Simulation summary

Crystal; Space group; System; Method; Result
rhombohedral LiIrPb₂O₆; R3; Ga-for-Pb substitution (site 2 of 2), 1 in 8; vdW-DF-C09; density of states within about 0.4 eV of the Fermi level 0.382 states/eV per atom
orthorhombic Y₂IrRh₃Ge₄; C222; -; HSE06; density of states within about 0.4 eV of the Fermi level 0.312 states/eV per atom
monoclinic Sc₅S₂ (001); C2/c; 6.2 Å film; HSE12s; work function 3.31 eV
Y₃Ag₈; -; (001) slab, about 11 Å thick ({210} on the underlying cubic axes); HSE06; work function 3.93 eV